Computed values

According to HISS, C on O's site with added H near the interface of amorphous SiO2 on amorphous InGaZnO4 (2.5 Å into the amorphous InGaZnO4 from interface 2) (remark: one site in one model; the glass itself may hold the carrier; the passivant doesn't stay bonded at the defect; includes a wider rearrangement of the stack; an unsure charge correction; its depth differs with its charge; the same calculation in HSE06 missed its lab check) has a (+7/+5) charge transition level above the a-InGaZnO₄ VBM of 3.03 eV and a (+5/-1) charge transition level above the a-InGaZnO₄ VBM of 3.02 eV.

At the HISS level, interstitial O near the interface of amorphous HfO2 on amorphous InGaZnO4 (1.1 Å into the amorphous InGaZnO4 from interface 1, bonded to 1 Hf + 1 O + 1 Zn at charge +2, bonded to 2 In + 1 Zn at charge -2) (remark: one site in one model; a metastable level in HSE06; includes a wider rearrangement of the stack; the defect moves or rebonds away from this site; not converged with the cell's size; the same calculation in HSE06 missed its lab check) shows a (+2/+1) charge transition level above the a-InGaZnO₄ VBM of 1.93 eV, a (+2/0) charge transition level above the a-InGaZnO₄ VBM of 1.78 eV and a (0/-1) charge transition level above the a-InGaZnO₄ VBM of 1.30 eV.